First-principles data

1. HoPd2Ge (space group Pnma): r²SCAN CIELAB lightness 78, a* (CIELAB colour) -2, CIELAB b* 6, chroma C* 6
2. Zr4Ni2In5 (space group P2/m): r²SCAN CIELAB lightness 78, a* (CIELAB colour) 0.00, CIELAB b* 2, chroma C* 2
3. Sc8Ni2Rh (space group C2/m): r²SCAN CIELAB lightness 74, a* (CIELAB colour) 2, CIELAB b* 1, chroma C* 2
4. Ca2RhAgC (space group P4/mmm): r²SCAN CIELAB lightness 73, a* (CIELAB colour) 2, CIELAB b* -2, chroma C* 3
5. GaAlO2 (space group R-3m): r²SCAN CIELAB lightness 72, a* (CIELAB colour) -7, CIELAB b* -4, chroma C* 8
6. Pd9Ga2Te (space group P4/mmm): r²SCAN CIELAB lightness 84, a* (CIELAB colour) 0.00, CIELAB b* 1, chroma C* 1
7. Ca2Cu2Ag (space group P4/mbm): r²SCAN CIELAB lightness 87, a* (CIELAB colour) -6, CIELAB b* 11, chroma C* 13
8. TaNbZn2 (space group P4/mmm): r²SCAN CIELAB lightness 74, a* (CIELAB colour) 3, CIELAB b* -5, chroma C* 6
9. La3MgRh (space group C2/m): r²SCAN CIELAB lightness 80, a* (CIELAB colour) 1, CIELAB b* 5, chroma C* 5
10. MnNi4 (space group I4/m): r²SCAN CIELAB lightness 84, a* (CIELAB colour) 0.00, CIELAB b* 4, chroma C* 4
11. Ba2Tb2Co4O11 (space group P2): r2SCAN+U CIELAB lightness 53, a* (CIELAB colour) 2, CIELAB b* -3, chroma C* 4
12. SrTe3 (space group P4/mmm): r2SCAN+rVV10 CIELAB lightness 94, a* (CIELAB colour) -3, CIELAB b* 19, chroma C* 19
13. Ca3AuIn3Si2 (space group P-62m): r²SCAN CIELAB lightness 82, a* (CIELAB colour) -4, CIELAB b* 2, chroma C* 4
14. Pd2AgSb (space group Fm-3m): r²SCAN CIELAB lightness 70, a* (CIELAB colour) -11, CIELAB b* -4, chroma C* 11
15. YTi2Pt9 (space group P4/mmm): r²SCAN CIELAB lightness 83, a* (CIELAB colour) -2, CIELAB b* -1, chroma C* 3
16. Mg5Au (space group Cmcm): r²SCAN CIELAB lightness 94, a* (CIELAB colour) 0.00, CIELAB b* 1, chroma C* 1